First-principles data

According to PET-OMat-S (machine-learned potential), SrMgZn2Ga2 [No. 164] has a lowest q = 0 optical phonon frequency ν_opt (minus sign if imaginary) of 55.95 cm⁻¹.

At the DFT (r2SCAN) level, AuCuZn2 [No. 59] ((001) biaxial strain, ε = -2.4%) shows a lowest q = 0 optical phonon frequency ν_opt (minus sign if imaginary) of 60.58 cm⁻¹.